According to r2SCAN ΔSCF on r2SCAN+rVV10 geometries, an N atom (in N2, which has no bond to the surface; bonded to N; one of 2 alike) of reacted N2O (split into N2 (with no bond to the surface) and O (on Si)) on bare Si(100), with buckled dimers (p(2×2)) (coverage 0.85 per nm²) (remark: other products may be lower; less sure, as electrons probably drifted into a level that the hole pulls down; a charge-transfer final state, so the main line may lie higher) has a N 1s core-level binding energy (CLBE, from the surface's pre-adsorption vacuum level, aligned to one measured peak) of 405.99 eV.
According to PBE0-D3(BJ), the gas-phase reaction AsCl2(NHtBu) → AsCl2 + NHtBu (remark: not checked against measurements) has a BDE_298 of 266.5 kJ mol⁻¹ and a reaction entropy change at 298 K, 1 bar of 191 J/(mol K).
According to r2SCAN with spin–orbit coupling + Boltzmann transport with a constant mean free path, hexagonal HfB₂ (r2SCAN structure) (remark: not checked against measurements) has a three-axis average of the transverse orbital MR at a field-mean free path product of 100 T nm of 1.6 %, a three-axis average of the transverse orbital MR at a field-mean free path product of 1000 T nm of 74 %, a longitudinal orbital MR (three-axis average, field × mean free path = 100 T nm) of 1.3 % and a longitudinal orbital MR (three-axis average, field × mean free path = 1000 T nm) of 41 %.
According to B2GP-PLYP-D3(BJ)//ωB97X-D3(BJ), the gas-phase dissociative electron attachment e⁻ + InCl(OiPr) → In(OiPr)⁻ + Cl (remark: not checked against measurements) has a thermochemical threshold at 0 K of 1.80 eV.
At the r2SCAN + Landauer transport level, the bcc Mo(110) / Al2Mo-terminated R-3c Al5Mo(0001) junction (listed from the bottom up, matched at 15:5 surface cells, strained by up to 2.7%, close-packed rows parallel) (remark: this method missed its lab check on sharp joins of pure metals; an idealized interface) shows a RA of 3.11 fΩ m², a mean electron reflectivity seen from the lower Mo of 82.0 %, a mean electron reflection probability for incidence from the upper Al₅Mo of 46.9 % and an area-normalised Landauer conductance, G/A of 0.2076 ×10¹⁵ S/m².
According to rev-vdW-DF2//r2SCAN+rVV10, benzotriazole adsorbed on hydroxylated monoclinic ZrO2(-111), with 4.5 bridging OH per nm² (coverage 0.75 per nm², reacted: split into C6H4N3 (on Zr) and H (on O), 1 N-H bond opened) (remark: not checked against measurements; other products may be lower) has a reactive adsorption energy E_ads vs. gas-phase adsorbate (more negative = stronger binding) of -1.90 eV.
According to transition-state theory on r2SCAN+rVV10, the reaction Hf(OtBu)4 → C16H35HfO4* + H* (by C-H scission; Hf(OtBu)4 = tetrakis(tert-butoxo)hafnium) at a full inhibitor layer of butylphosphonic acid (bound by BuPO3H2 → PC4H10O3* + ½ H2; 5.4 per nm²) on bare copper(111) (1.48 nm² cell, gas at 10 Pa) (remark: not checked against measurements; a surface atom is drawn up, over an unknown barrier; from a constrained structure, not a true saddle; the final products' energy is unknown; with estimated vibrations) has a log10 of the net rate per site in s⁻¹ at 150 °C, ignoring competing reactions of -39.8, a log10 of the net rate per site in s⁻¹ at 250 °C, ignoring competing reactions of -33.3 and a log10 of the net rate per site in s⁻¹ at 350 °C, ignoring competing reactions of -28.8.
According to RPBE on r2SCAN+rVV10 geometries, a ferroelectric Pca2_1 Hf₀.₅Zr₀.₅O₂(111) film sandwiched between Ru(0001) electrodes under short-circuit conditions (6 cation planes thick, ordered alloy, hcp Ru strained to fit the film, abrupt single-domain model, polarization counted from cubic fluorite, with 1/2 F added for each outermost cation at its top interface, polarized toward the top interface) (remark: not checked against measurements; includes any change in the interface's reconstruction) has an energy change from the stoichiometric interface (relative to F2 at 0 K, uncorrected) of -3.11 eV per F added.
According to harmonic transition-state theory on rev-vdW-DF2, the dissociation of adsorbed AlHCl into adsorbed AlH and Cl on Ru(0001) (remark: this method missed its lab check on barriers) has a lg(k_fwd/s⁻¹) at 200 °C of 5.5, a lg(k_fwd/s⁻¹) at 300 °C of 6.6, a lg(k_fwd/s⁻¹) at 400 °C of 7.4 and a log10 of the reverse rate coefficient in s⁻¹ per surface site at 300 °C, for unit coverages of the reacting species of 9.3.
According to r2SCAN-D4//ωB97X-D3(BJ), the gas-phase reaction WCl5 + Si(NH2)(OSiH3)3 → W(NH2)Cl4 + SiCl(OSiH3)3 (second reactant: a molecular model of an amino group on oxide; surface modeled: silicon oxynitride) (remark: not checked against measurements; strong spin-orbit coupling is left out) has an enthalpy change from reactants to products at 298 K of -52.4 kJ mol⁻¹.
At the DFT (r2SCAN) level, polar orthorhombic (Pca21) HfO2 with Y on 6.25% of the cation sites and compensating vacancies on 1.56% of the O sites (stress-free, one quasi-random Hf30Y2O63 cell, uniform polarization reversal through the tetragonal structure) (remark: not checked against measurements; the tetragonal structure is distorted) shows an activation barrier for ferroelectric switching of 66.1 meV per formula unit and a ΔE between final and initial polarization states, E_final − E_initial, with dopants kept on their original sites of 17.5 meV per formula unit.
According to RPBE//rev-vdW-DF2, the reaction OH* → H* + O* on Al-terminated θ-CuAl2(001) has an intrinsic activation energy of the surface step, from the adsorbed reactant of 0.79 eV.
At the r2SCAN+rVV10 level, antipolar orthorhombic (Pbca) Hf0.5Zr0.5O2 with Sc on 6.25% of the cation sites and compensating vacancies on 1.56% of the O sites (clamped to the polar phase's (001) plane at +1% biaxial strain, in its own lowest orientation, one quasi-random Hf15Zr15Sc2O63 cell) (remark: not checked against measurements) shows a pseudocubic lattice parameter, shortest axis of 4.981 Å, a median of the three pseudocubic lattice parameters of 5.090 Å and a longest pseudocubic lattice parameter of 5.293 Å.
At the PBEsol on HSE06 geometries level, N at the O position (NO) in α-quartz GeO₂ [P3₁21] (charge 0, spin 1/2, about C1 symmetry, nucleus: O with 2 Ge at 1.74 to 1.75 Å, 2.89 Å from the atom with the most spin) shows a ¹⁷O isotropic hyperfine coupling constant of -3.97 MHz, a uniaxial hyperfine constant b of the oxygen-17 nucleus (A∥ = a + 2b) of -5.97 MHz, a ¹⁷O CQ of -7.18 MHz and a spin density integrated over the atom's Voronoi cell of 0.034 electrons.
According to HSE06 on r2SCAN geometries, an O atom (bonded to 3 Ga; 3.42 Å from the defect) (the lower in coupling of 2 such) at an O vacancy holding one H (charge +1; as H on metal; the missing O was bonded to 2 Ga and 1 Zn; nearest metals Ga at 1.9 Å, Ga at 2.0 Å, Ga at 3.2 Å, Ga at 3.3 Å and Zn at 3.5 Å) in a-GaZnO (Ga:Zn = 5:1) (remark: such values missed their lab check; a learned potential made the glass) has a ¹⁷O quadrupole coupling constant (C_Q) of 5.61 MHz.
At the CCSD(T)//ωB97X-D3(BJ) level, the ionizing collision of an electron with a free MoF₂(OH) molecule producing MoF(OH) + F⁺ + 2e (remark: not checked against measurements) shows a thermochemical threshold at 0 K of 22.80 eV.